DFT results

Sc3BiS6 in P21/m, (010) surface, 3.8 Å thick film | GGA-PBEsol | surface energy γ 0.43 J/m^2
Pt4AgTe8 in I-4m2, substitutional P impurity at the Te site (PTe) (4-fold site), 1 in every 16 substituted | OFR2 (remark: doubtful: it includes the strain energy of another functional's geometry) | energy of substitution 0.14 eV
Ta2Co in I4/mcm, substitutional W impurity at the Ta site (WTa), 1 in every 16 substituted | PBEsol+DMFT | maximum long-time d-shell magnetic moment in the paramagnetic phase 0.085 Bohr magnetons | largest instantaneous d-shell magnetic moment 1.438 Bohr magnetons
Pt2NiGa in P4/mmm, neutral Pt-on-Ga antisite defect (PtGa), supercell of 32 atoms | r²SCAN | mean radial displacement of the defect's first coordination shell (positive outward) 0.019 Å | maximum host-atom displacement 0.053 Å
Sr3NbTi2O9 in Cmmm, neutral vacancy on the O sublattice (VO) (site 2 of 4), supercell of 30 atoms | optB88-vdW | density of states N(E) averaged over approximately EF ± 0.4 eV 0.302 states/eV per atom
SrPd2Bi in R-3m, substitutional Mg impurity at the Bi site (MgBi), 1 in every 8 substituted | r²SCAN (remark: doubtful) | density of states N(E) averaged over approximately EF ± 0.4 eV 0.423 states/eV per atom
Au3Ag9Sn4 in P3m1 | WC | density of states N(E) averaged over approximately EF ± 0.4 eV 0.350 states/eV per atom
AlCu3 in Pmmn | SOGGA | density of states N(E) averaged over approximately EF ± 0.4 eV 0.292 states/eV per atom
SrPbAl2O6 in Fm-3m | HSE (remark: doubtful: the cell and its end members may not have kept one structure) | SrAlO3–PbAlO3 mixing energy (Pm-3m endmembers as reference) -17.41 meV per atom
YPd2ZnGa2 in P-3m1, (10-10) surface, 11.0 Å thick film | PET-MAD-S 1.6 (machine-learned potential) | surface energy γ 1.56 J/m^2
In5Ga2As7 in Cm, substitutional Cd impurity at the In site (CdIn) (site 4 of 5), 1 in every 15 substituted | HSE | theoretical largest energy gap near the Fermi level 0.213 eV | theoretical HOMO-LUMO gap 0.000 eV
La2InGa in P4/mmm, (110) surface, 5.4 Å film | optB88-vdW | work function 3.07 eV
KLiZnTe2 in I-4m2 | r2SCAN+D3(BJ)-ATM | atomic volume 28.0 Å³ per atom
Cd2AlBiO6 in R3, neutral vacancy on the Bi sublattice (VBi), supercell of 40 atoms | r2SCAN0 | theoretical largest energy gap near the Fermi level 1.638 eV | theoretical HOMO-LUMO gap 1.638 eV | total spin magnetic moment of the cell 5 Bohr magnetons | largest on-site spin moment 0.753 Bohr magnetons
NiAs-type titanium monosulfide, substitutional Cu impurity at the Ti site (CuTi), 1 in every 18 substituted | GGA-PBEsol | density of states N(E) averaged over approximately EF ± 0.4 eV 0.595 states/eV per atom
Y6GaTe5 in C2/m | HSE | density of states N(E) averaged over approximately EF ± 0.4 eV 0.373 states/eV per atom
Mn2Fe3Ga3 in Pmmm, neutral Fe vacancy (site 2 of 3), 32-atom cell | r²SCAN (remark: doubtful) | total spin magnetic moment of the cell 52.97 Bohr magnetons
TiBr2I in Ama2, neutral vacancy on the Ti sublattice (VTi), pure-element reservoirs, 32-atom supercell | optB88-vdW (remark: doubtful: it includes the strain energy of another functional's geometry) | E_form 2.13 eV
GeSi3C3Sn in P1, substitutional As impurity at the C site (AsC) (site 6 of 6), 1 in every 12 substituted | LDA | density of states N(E) averaged over approximately EF ± 0.4 eV 0.143 states/eV per atom
CaMgAu2, (10-10)-cut slab, ~9 Å thick, indexed on the ordered crystal's axes, outermost Au replaced by Zn | GGA-PBEsol | work function 3.47 eV
TiPd2 in I4/mmm, substitutional Sn impurity at the Pd site (SnPd), 1 in every 18 substituted | HISS | density of states N(E) averaged over approximately EF ± 0.4 eV 0.317 states/eV per atom
Y6Sb2As3Te in P-1 | GGA-PBEsol | density of states N(E) averaged over approximately EF ± 0.4 eV 0.229 states/eV per atom
HfZr2NbN4 in P2/m, Cl substituting for N (next to 2 Hf, 1 Nb and 3 Zr), 1 in 16 | SevenNet-0 (machine-learned potential) | energy of substitution 3.17 eV
Ti4Co5Ag in P4/mmm, (110) surface, 8.4 Å thick film | r²SCAN | surface energy γ 1.96 J/m^2
SrMgPd2Ga in I-4m2, (100) surface, 8.4 Å thick film | GGA-PBEsol | work function 3.63 eV
MgAu2Sn in P4/mmm | LDA | density of states N(E) averaged over approximately EF ± 0.4 eV 0.319 states/eV per atom
HfSeTe in Cm | r2SCAN+D3(BJ) | density of states N(E) averaged over approximately EF ± 0.4 eV 0.144 states/eV per atom
AgF2H in R-3m, neutral F vacancy, 32-atom cell, from the pure elements | SevenNet-0 (machine-learned potential) | E_form 3.41 eV
Cu2Al2Se3Te in C2, substitutional Br impurity at the Se site (BrSe) (site 2 of 2), 1 in every 12 substituted | r²SCAN | energy of substitution 1.96 eV
CaMo6Te6 in P-6, neutral Te interstitial, 26-atom cell | revTPSS (remark: doubtful: the moment doesn't fit the electron count, so bands are partly filled on this k-mesh) | total spin magnetic moment of the cell 1.331 Bohr magnetons | largest on-site spin moment 0.419 Bohr magnetons
Ru2AlSi in P4/mmm | r2SCAN+rVV10 | density of states N(E) averaged over approximately EF ± 0.4 eV 0.408 states/eV per atom
EuH2 (europium(II) hydride) in Pnma, (001) surface, 10.4 Å thick film | HSE | largest on-site spin moment 6.713 Bohr magnetons